the Bethe-Salpeter equation (on r2SCAN's bands) run on CsYMgCl₆ [P312] finished: binding energy of the lowest singlet exciton by the Bethe-Salpeter equation = 2.087 eV, height of the first bright exciton above the lowest singlet = 121 meV, total oscillator strength of the first bright exciton = 0.45 per nm³, best-polarised oscillator strength of the first bright exciton = 0.7 per nm³, height of the lowest singlet exciton above the lowest triplet = 215.0 meV
r²SCAN run on orthorhombic Ca₃Mn₂O₇ [Cmc2₁] finished: net magnetic moment = 0.0 μB per atom
PBE run on K₃NaSe [Pm-3m] finished: net magnetic moment = 0.0 μB per atom
r²SCAN run on Li₃Mn₂Nb₃O₁₂ [R3] finished: volume = 10 Å³ per atom
rev-vdW-DF2 run on (HBr)₂(SBr₂) [C2] finished: formation energy = -0.1 eV per atom
r2SCAN+rVV10 run on Cs₂MnTe₂ [Ibam] finished: computed least direct gap = 2.67 eV
r2SCAN+rVV10 run on CoMnPN3 [P21] finished: density = 4.94 g/cm³, energy above competing phases = -16 meV/atom, cohesive energy = 4.91 eV/atom
r²SCAN run on BaMnS₆ [R-3] finished: volume = 22 Å³ per atom
r²SCAN run on Rb2TcOF4 [Cmcm] finished: volume = 19 Å³ per atom
r2SCAN+rVV10 run on LiNbO3-type LiOsO3 [R3c] finished: computed band gap = 0.5 eV
r²SCAN run on LiYTi₂O₆ [R3] finished: volume = 12 Å³ per atom
r2SCAN+D3 run on Ca(ClO4)2·4H2O [Fddd] finished: volume = 11 Å³ per atom